First-principles data

Q: What does DFT (r2SCAN) give for Ti at an interstitial site in tetragonal AlInP<sub>2</sub> [P-4m2]?
A: The nearest-neighbour distance d<sub>NN</sub> of Ti (neighbour: P), charge +4 is 2.35 Å, the nearest-neighbour distance d<sub>NN</sub> of Ti (neighbour: P), charge +3 is 2.39 Å, the nearest-neighbour distance d<sub>NN</sub> of Ti (neighbour: P), charge +2 is 2.41 Å, the nearest-neighbour distance d<sub>NN</sub> of Ti (neighbour: Al), charge +1 is 2.63 Å and the nearest-neighbour distance d<sub>NN</sub> of Ti (neighbour: P), charge 0 is 2.53 Å.